With PBEsol, we obtain for CsCl-type AgLi in Pm-3m (remark: without LO-TO splitting) a maximum zone-center phonon frequency (no LO-TO splitting) of 337 1/cm.